First-principles data

Task: estimate the optB88-vdW//r²SCAN+rVV10 result for the reaction MoCl5 → MoCl4* + Cl* at a full inhibitor layer of benzotriazole (bound by benzotriazole → C6H5N3*; 2.0 per nm²), less one molecule per cell, on clean (110) facet of Mo (1.54 nm² supercell) (remark: not checked against measurements; other bonds change too).
Answer: reaction energy from the separated reactants to the adsorbed products -6.61 eV

Task: estimate the PBEsol ΔSCF on r²SCAN+rVV10 geometries result for an O atom (in C4H12NO3Si; bonded to 2 O) of the adsorbed product of the step O-SiMe2(NMe2)* + O3 → O-SiMe(NMe2)(CH2-OOOH)* (earlier: SiMe2(NMe2)2 binds at O-H and loses NMe2 as HNMe2) on α-cristobalite SiO$_{2}$(101) surface with 4.9 single silanol groups per nm² (areal coverage of 0.61 per square nanometer) (remark: not checked against measurements; the product may have lower forms; less sure, as electrons probably drifted into a level that the hole pulls down).
Answer: core-level O 1s binding-energy shift (relative to O bonded to 2 O in gaseous O3) -6.98 eV